Within PBEsol, a neutral Ge vacancy (site 2 of 3) in SrGe2 (Pnma) (24-atom cell, Ge-rich) (remark: doubtful) is found to have a defect formation enthalpy ΔHf of 1.24 eV.
A (001) film of Nb3Ti3Zr (thickness: approx. 15 Å, indexing: ordered cell, substitution: Ta for outermost Zr) was studied in OFR2, where its workfunction equals 3.72 eV.
Within r2SCAN+D3(BJ)-ATM, a V3PO7(11-20) slab (#160) (4.0 Å thick film) (remark: doubtful: it includes the strain energy of another functional's geometry) is found to have an E_surf of 1.76 J/m^2.
Within r²SCAN, AlCrZrC (#187) is found to have an a-axis length of 3.132 Å and a c of 13.74 Å.
Within r²SCAN, In2Ir3V (#123) is found to have a N(E) within ~0.2 eV of EF of 0.678 states/eV per atom.
an AlCoLa(010) slab (#14) (8.8 Å thick film) was studied in HSE06, where its N(E) within ~0.2 eV of EF equals 0.432 states/eV per atom.
Within r2SCAN-L, a neutral Ir monovacancy (V_Ir) in Rh3IrCa2 (#166) (relative to the pure elements, supercell of 24 atoms) (remark: doubtful: it includes the strain energy of another functional's geometry) is found to have a defect formation enthalpy ΔHf of 1.46 eV.
A (001) film of Cr2Rh5 (about 10 Å thick ({11-23} on the underlying hexagonal axes), with Ir for the outermost Rh) was studied in PBEsol, where its average nearest-neighbor distance equals 2.475 Å, its height difference Δz between the highest and lowest atoms equals 9.195 Å and its nearest-neighbour separation between a substitutional atom and the host film equals 2.373 Å.